CaAuAl2(001) surface (#63), 14.0 Å film | r2SCAN meta-GGA | average nearest-neighbor distance: 2.688 Å | z_max − z_min of the slab's atomic positions: 13.18 Å | minimum distance between any two atoms: 2.575 Å
Ir3Co(11-20) surface (#187), 5.4 Å film | DFT (PBEsol) | average nearest-neighbor distance: 2.491 Å | z_max − z_min of the slab's atomic positions: 3.905 Å | minimum distance between any two atoms: 2.429 Å
Sc5SnBi4(110) surface (#87), 13.2 Å film | r2SCAN meta-GGA | average nearest-neighbor distance: 2.912 Å | z_max − z_min of the slab's atomic positions: 12.39 Å | minimum distance between any two atoms: 2.824 Å
Ba8CuGa2(001) surface (#12), 15.0 Å film | r2SCAN meta-GGA | average nearest-neighbor distance: 3.399 Å | z_max − z_min of the slab's atomic positions: 15.84 Å | minimum distance between any two atoms: 3.282 Å
Mg3Zn3S5Se(010) surface (#8), 17.7 Å film | HSE06 hybrid DFT | average nearest-neighbor distance: 2.359 Å | z_max − z_min of the slab's atomic positions: 16.12 Å | minimum distance between any two atoms: 2.252 Å
TlCoBiCl6(11-20) surface (#149), 10.0 Å film | HSE06 hybrid DFT | average nearest-neighbor distance: 2.490 Å | z_max − z_min of the slab's atomic positions: 10.07 Å | minimum distance between any two atoms: 2.228 Å
Ca3NiIn3Ge2(10-10) surface (#189), 18.9 Å film | r2SCAN meta-GGA | average nearest-neighbor distance: 2.872 Å | z_max − z_min of the slab's atomic positions: 17.82 Å | minimum distance between any two atoms: 2.767 Å
MgSc2Hf(10-10) surface (#166), 5.5 Å film | r2SCAN meta-GGA | average nearest-neighbor distance: 3.010 Å | z_max − z_min of the slab's atomic positions: 5.524 Å | minimum distance between any two atoms: 2.886 Å